Computed values

α-cristobalite SiO2(101) with 4.9 single silanols per nm², reaction O-SiMe2(NMe2)* + OH → O-SiMe2(NMeCH2)* + H2O (hydrogen abstraction by a radical; following O-H* + SiMe2(NMe2)2 → O-SiMe2(NMe2)* + HNMe2; the grafted Si is bonded to one O of the surface), 1.63 nm² cell by ωB97M-V//r2SCAN+rVV10 (remark: not checked against measurements; no saddle was found) => energetic span of the reaction path, desorption included (largest rise from any state to a later one) 0.23 eV
Si(100)-(2×1):F with one F on each dimer atom, etch step (*Si)GeF3 + F(g) → *Si• + GeF4(g) (F• breaking the last Ge-Si back bond, from the Ge side; once the site has reacted with 2 F2; Ge in place of the reacting Si atom), in-plane supercell area: 1.18 nm2 by HSE06-D3(BJ)//r2SCAN+rVV10 with a ωB97M-V cluster correction (remark: r2SCAN+rVV10 missed its lab check on barriers; its electronic state is in doubt; no saddle was found; semilocal DFT tends to lower or remove radicals' barriers) => effective barrier including desorption, defined as the largest rise from any state to a later state 0.45 eV